formula  space group  system  functional  remark  electron work function [eV]
cubic Al2FeMn  Fm-3m  (1 1 0) facet, film thickness 6.1 Å  PBEsol  -  4.79
Ir3Pt  R-3m  (11-20) surface, 5.5 Å film  r2SCAN  -  5.16
YAu2In  -  (11-20) film, about 9 Å thick (on the ordered crystal's own axes), with Cu for the outermost Au  r2SCAN  -  3.86
Co3Ni  Pm-3m  (111) surface, 6.0 Å film  mBEEF  -  4.88
tetragonal MoNi2Pt  I4/mmm  (1 0 0) facet, film thickness 7.5 Å  PBEsol  -  5.03
trigonal AsHgP  P3m1  (11-20) facet, film thickness 10.5 Å  r2SCAN  -  4.76
NiBi2O6  P42/mnm  (001) surface, 19.5 Å film  HSE06  doubtful  5.75
CuInSn  F-43m  (110) surface, 4.5 Å film  GAM  doubtful  4.04
AgP2S6V  -  sheet  PBEsol  not the ground state  5.46
HfTaSi  P4/nmm  (100) surface, 9.5 Å film  rev-vdW-DF2  -  4.43
YPd2Si  P63/mmc  (10-10) surface, 3.7 Å film  PBEsol  -  3.59
hexagonal AlPd2Sr  P63/mmc  (10-10) facet, film thickness 3.8 Å  GAM  -  3.08
orthorhombic Pt5W  Cmmm  (0 1 0) facet, film thickness 5.9 Å  optB88-vdW  -  5.04
tetragonal AuHf4Ir  P4/mmm  (1 1 0) facet, film thickness 4.6 Å  HSE06  -  4.02
tetragonal ordered TiIn0.5Al0.5  P4/mmm  (1 1 0) facet, film thickness 4.1 Å  v2-sregTM  -  4.13
orthorhombic SbSe4Sn2  Fdd2  (1 0 0) facet, film thickness 3.5 Å  r2SCAN+rVV10  doubtful  5.29
tetragonal Co8Ir  I4/mmm  (0 0 1) facet, film thickness 7.0 Å  HSEsol  doubtful: the cells may be in different spin or electronic states, so their differences needn't come from the stated change  4.32
cubic LiPbRhZr  F-43m  (1 1 0) facet, film thickness 13.7 Å  r2SCAN+SOC  -  3.16
TaRuAu  I4mm  (110) surface, 7.0 Å film  HSEsol  doubtful  4.96
trigonal Cr2Mn3V4  P-3m1  (10-11) facet, film thickness 12.6 Å  r2SCAN  -  3.85
VAu3  P4/nmm  (100) surface, 6.2 Å film  r2SCAN+SOC  -  4.75
trigonal Ag2Cu7  P-31m  (11-20) facet, film thickness 4.6 Å  BEEF-vdW  -  4.64
trigonal C2Ga2TaTi3  P3m1  (11-20) facet, film thickness 4.6 Å  r2SCAN  -  3.76
orthorhombic CuPd2Pt  Cmcm  (1 1 0) facet, film thickness 10.8 Å  PBEsol  -  5.11
Hf3In2PdPt2Zn  -  (010) film, approximately 13 Å in thickness, {10-10}-oriented in the parent hexagonal frame, thallium in place of the outermost indium  PBEsol  -  4.27
monoclinic C6Ti5Zr  C2/m  (0 1 0) facet, film thickness 9.3 Å  LDA  -  4.02
cubic Al2Pd  Fm-3m  (1 1 0) facet, film thickness 14.6 Å  r2SCAN  -  4.51
tetragonal MgPt2Y  P4/mmm  (1 1 0) facet, film thickness 9.8 Å  BLYP  -  2.96
monoclinic ordered MoSi0.5Ge1.5  Cm  (0 1 0) facet, film thickness 8.2 Å  r2SCAN  -  4.75
Ba2Ca3Ag2  C2/m  (110) surface, 4.2 Å film  rev-vdW-DF2  -  2.59
tetragonal AlCuGa  P4/nmm  (1 0 0) facet, film thickness 10.2 Å  HSE06  doubtful  4.47
LaIr2Al2  -  (100) film, about 8 Å thick (on the ordered crystal's own axes), with Cd for the outermost Al  HISS  -  3.95